With r2SCAN+rVV10, we obtain for Cs₃In₂Cl₉ (space group R3̄c, No. 167) an electron density of states mass of 0.62 m_e, an effective density of conduction states at 300 K of 1.2e+19 per cm³, a distance to the next conduction band of 0.24 eV, a hole mass of 3.5 m_e, a hole density of states mass of 4.0 m_e and an effective density of valence states at 300 K of 2e+20 per cm³.

With r²SCAN, we obtain for TlPaSiO₅ (space group C2/c, No. 15) an electron density of states mass of 29 m_e, an effective density of conduction states at 300 K of 4e+21 per cm³, a distance to the next conduction band of 0.00 eV, a hole mass of 1.8 m_e, a hole density of states mass of 1.9 m_e and an effective density of valence states at 300 K of 6.4e+19 per cm³.

With r2SCAN+rVV10, we obtain for HgH₂SeBr₂ (space group Cmc2₁, No. 36) an electron density of states mass of 0.38 m_e, an effective density of conduction states at 300 K of 5.9e+18 per cm³, a distance to the next conduction band of 0.40 eV, a hole mass of 2.3 m_e, a hole density of states mass of 3.6 m_e and an effective density of valence states at 300 K of 1.7e+20 per cm³.

Calculations on Ba₄SnTe₅ (space group I4/mmm, No. 139) with r2SCAN+rVV10 yield an electron density of states mass of 0.82 m_e, an effective density of conduction states at 300 K of 1.9e+19 per cm³, a distance to the next conduction band of 0.28 eV, a hole mass of 0.25 m_e, a hole density of states mass of 0.89 m_e and an effective density of valence states at 300 K of 2.1e+19 per cm³.

With r²SCAN, we obtain for TlYO₃ (space group R3̄, No. 148) an electron density of states mass of 0.40 m_e, an effective density of conduction states at 300 K of 6.2e+18 per cm³, a distance to the next conduction band of 2.29 eV, a hole mass of 3.2 m_e, a hole density of states mass of 12 m_e and an effective density of valence states at 300 K of 1.1e+21 per cm³.

Calculations on K₃US₄ (space group P2/c, No. 13) with r2SCAN+rVV10 yield an electron density of states mass of 19 m_e, an effective density of conduction states at 300 K of 2.1e+21 per cm³, a distance to the next conduction band of its spin of 0.08 eV, a hole density of states mass of 26 m_e, an effective density of valence states at 300 K of 3.3e+21 per cm³ and a distance to the next valence band of its spin of 0.54 eV.

Calculations on Ca₂AsP (space group P3m1, No. 156) with r2SCAN+rVV10 yield an electron density of states mass of 0.57 m_e, an effective density of conduction states at 300 K of 1.1e+19 per cm³, a distance to the next conduction band of 2.48 eV, a hole mass of 0.54 m_e, a hole density of states mass of 0.85 m_e and an effective density of valence states at 300 K of 2e+19 per cm³.

Calculations on NaMnVSe₃ (space group P2₁/m, No. 11) with r²SCAN yield an electron density of states mass of 2.2 m_e, an effective density of conduction states at 300 K of 8.3e+19 per cm³, a distance to the next conduction band of its spin of 0.09 eV, a hole mass of 0.88 m_e, a hole density of states mass of 3.1 m_e and an effective density of valence states at 300 K of 1.4e+20 per cm³.

Calculations on CsCrI3 (space group Pbcn) with r2SCAN+U+rVV10 yield an electron density of states mass of 9.4 m_e, an effective density of conduction states at 300 K of 7.3e+20 per cm³, a distance to the next conduction band of its spin of 0.00 eV, a hole mass of 3.6 m_e, a hole density of states mass of 4.1 m_e and an effective density of valence states at 300 K of 2.1e+20 per cm³.

Calculations on Na₅SnP₃ (space group P2₁/c, No. 14) with r²SCAN yield an electron density of states mass of 2.3 m_e, an effective density of conduction states at 300 K of 8.8e+19 per cm³, a distance to the next conduction band of 0.00 eV, a hole mass of 1.2 m_e, a hole density of states mass of 1.7 m_e and an effective density of valence states at 300 K of 5.8e+19 per cm³.

With r2SCAN+rVV10, we obtain for WMoSe2S2 (space group P-3m1) an electron density of states mass of 1.5 m_e, an effective density of conduction states at 300 K of 4.8e+19 per cm³, a distance to the next conduction band of 0.00 eV, a hole mass of 0.89 m_e, a hole density of states mass of 0.83 m_e and an effective density of valence states at 300 K of 1.9e+19 per cm³.

With r2SCAN+U, we obtain for WP₄O₁₂ (space group C2/m, No. 12) an electron density of states mass of 14 m_e, an effective density of conduction states at 300 K of 1.4e+21 per cm³, a distance to the next conduction band of its spin of 0.00 eV, a hole density of states mass of 23 m_e, an effective density of valence states at 300 K of 2.8e+21 per cm³ and a distance to the next valence band of its spin of 0.00 eV.

Calculations on Ba₂Co(BO₃)₂ (space group C2/m, No. 12) with r2SCAN+U yield an electron density of states mass of 19 m_e, an effective density of conduction states at 300 K of 2.1e+21 per cm³, a distance to the next conduction band of its spin of 0.04 eV, a hole mass of 17 m_e, a hole density of states mass of 13 m_e and an effective density of valence states at 300 K of 1.2e+21 per cm³.

Calculations on KCuInCl6 (space group C2) with r2SCAN+rVV10 yield an electron density of states mass of 5.3 m_e, an effective density of conduction states at 300 K of 3e+20 per cm³, a distance to the next conduction band of its spin of 2.66 eV, a distance to the conduction bottom of the other spin of 2.48 eV, a hole mass of 10 m_e and a hole density of states mass of 7.3 m_e.

With r²SCAN, we obtain for Ag3RuI2F6 (space group C2/m) an electron density of states mass of 20 m_e, an effective density of conduction states at 300 K of 2.3e+21 per cm³, a distance to the next conduction band of its spin of 0.00 eV, a hole mass of 1.0 m_e, a hole density of states mass of 0.99 m_e and an effective density of valence states at 300 K of 2.5e+19 per cm³.

Calculations on Na(H2S)(SeH) (space group C2/m) with r2SCAN+rVV10 yield an electron density of states mass of 0.44 m_e, an effective density of conduction states at 300 K of 7.3e+18 per cm³, a distance to the next conduction band of 0.83 eV, a hole mass of 6.5 m_e, a hole density of states mass of 15 m_e and an effective density of valence states at 300 K of 1.4e+21 per cm³.

Calculations on Cs₂KTl₃Br₆ (space group C2/m, No. 12) with r2SCAN+rVV10 yield an electron density of states mass of 1.3 m_e, an effective density of conduction states at 300 K of 3.6e+19 per cm³, a distance to the next conduction band of 0.18 eV, a hole mass of 2.0 m_e, a hole density of states mass of 3.8 m_e and an effective density of valence states at 300 K of 1.8e+20 per cm³.

Calculations on La₃Ga₄AmO₁₂ (space group Pm, No. 6) with r²SCAN yield an electron density of states mass of 5.4 m_e, an effective density of conduction states at 300 K of 3.2e+20 per cm³, a distance to the next conduction band of its spin of 2.90 eV, a distance to the conduction bottom of the other spin of 2.12 eV, a hole mass of 47 m_e and a hole density of states mass of 10 m_e.

Calculations on argyrodite Cu₇PSe₆ (space group P2₁3, No. 198) with r²SCAN yield an electron density of states mass of 0.41 m_e, an effective density of conduction states at 300 K of 6.7e+18 per cm³, a distance to the next conduction band of 0.86 eV, a hole mass of 2.3 m_e, a hole density of states mass of 4.2 m_e and an effective density of valence states at 300 K of 2.2e+20 per cm³.

Calculations on Na₃BiHg₂O₆ (space group C2/m, No. 12) with r²SCAN yield an electron density of states mass of 0.30 m_e, an effective density of conduction states at 300 K of 4.1e+18 per cm³, a distance to the next conduction band of 2.82 eV, a hole mass of 3.1 m_e, a hole density of states mass of 6.8 m_e and an effective density of valence states at 300 K of 4.4e+20 per cm³.

With r2SCAN+rVV10, we obtain for Rb₂SrBr₄ (space group Pbam, No. 55) an electron density of states mass of 0.41 m_e, an effective density of conduction states at 300 K of 6.5e+18 per cm³, a distance to the next conduction band of 0.63 eV, a hole mass of 2.6 m_e, a hole density of states mass of 2.5 m_e and an effective density of valence states at 300 K of 1e+20 per cm³.

With r2SCAN+rVV10, we obtain for K₂Cd(SeCN)₄·2H₂O (space group C2/c, No. 15) an electron density of states mass of 0.87 m_e, an effective density of conduction states at 300 K of 2e+19 per cm³, a distance to the next conduction band of 0.13 eV, a hole mass of 5.7 m_e, a hole density of states mass of 7.6 m_e and an effective density of valence states at 300 K of 5.2e+20 per cm³.

With r²SCAN, we obtain for K₂HgCl₄·H₂O (space group Pbam, No. 55) an electron density of states mass of 0.67 m_e, an effective density of conduction states at 300 K of 1.4e+19 per cm³, a distance to the next conduction band of 0.42 eV, a hole mass of 5.4 m_e, a hole density of states mass of 6.7 m_e and an effective density of valence states at 300 K of 4.3e+20 per cm³.

With r2SCAN+U, we obtain for Cs₄CdNi₃F₁₂ (space group R3̄m, No. 166) an electron density of states mass of 7.2 m_e, an effective density of conduction states at 300 K of 4.8e+20 per cm³, a distance to the next conduction band of its spin of 0.03 eV, a hole density of states mass of 20 m_e, an effective density of valence states at 300 K of 2.2e+21 per cm³ and a distance to the next valence band of its spin of 0.00 eV.

Calculations on K₃Tl₃NiBr₈ (space group R3̄m, No. 166) with r2SCAN+U+rVV10 yield an electron density of states mass of 5.3 m_e, an effective density of conduction states at 300 K of 3.1e+20 per cm³, a distance to the next conduction band of its spin of 0.00 eV, a hole mass of 1.1 m_e, a hole density of states mass of 1.2 m_e and an effective density of valence states at 300 K of 3.3e+19 per cm³.

With r2SCAN+rVV10, we obtain for Ce₂USe₅ (space group Pnma, No. 62) an electron density of states mass of 0.72 m_e, an effective density of conduction states at 300 K of 1.5e+19 per cm³, a distance to the next conduction band of its spin of 0.05 eV, a distance to the conduction bottom of the other spin of 0.56 eV, a hole mass of 4.1 m_e and a hole density of states mass of 2.7 m_e.

With r2SCAN+rVV10, we obtain for K₂TcI₂Cl₄ (space group C2/m, No. 12) an electron density of states mass of 4.0 m_e, an effective density of conduction states at 300 K of 2e+20 per cm³, a distance to the next conduction band of its spin of 0.01 eV, a hole mass of 3.1 m_e, a hole density of states mass of 3.6 m_e and an effective density of valence states at 300 K of 1.7e+20 per cm³.

Calculations on C8H8F4I2N2 (space group P21/c) with r2SCAN+rVV10 yield an electron density of states mass of 9.4 m_e, an effective density of conduction states at 300 K of 7.3e+20 per cm³, a distance to the next conduction band of 0.00 eV, a hole mass of 7.7 m_e, a hole density of states mass of 12 m_e and an effective density of valence states at 300 K of 1e+21 per cm³.

Calculations on Na2SrPbCl6 (space group R3) with r2SCAN+rVV10 yield an electron density of states mass of 1.3 m_e, an effective density of conduction states at 300 K of 3.5e+19 per cm³, a distance to the next conduction band of 0.70 eV, a hole mass of 6.8 m_e, a hole density of states mass of 15 m_e and an effective density of valence states at 300 K of 1.4e+21 per cm³.

With r2SCAN+U, we obtain for Ni3(BO3)2 (space group Pnnm) an electron density of states mass of 20 m_e, an effective density of conduction states at 300 K of 2.3e+21 per cm³, a distance to the next conduction band of its spin of 0.00 eV, a hole mass of 4.4 m_e, a hole density of states mass of 4.2 m_e and an effective density of valence states at 300 K of 2.1e+20 per cm³.

Calculations on tavorite lithium iron fluorosulphate with r2SCAN+U yield an electron density of states mass of 28 m_e, an effective density of conduction states at 300 K of 3.8e+21 per cm³, a distance to the next conduction band of its spin of 0.19 eV, a hole density of states mass of 25 m_e, an effective density of valence states at 300 K of 3.1e+21 per cm³ and a distance to the next valence band of its spin of 0.05 eV.

With r²SCAN, we obtain for BaAg₂Ta₂O₇ (space group I4/mmm, No. 139) an electron density of states mass of 0.61 m_e, an effective density of conduction states at 300 K of 1.2e+19 per cm³, a distance to the next conduction band of 0.83 eV, a hole mass of 2.2 m_e, a hole density of states mass of 5.0 m_e and an effective density of valence states at 300 K of 2.8e+20 per cm³.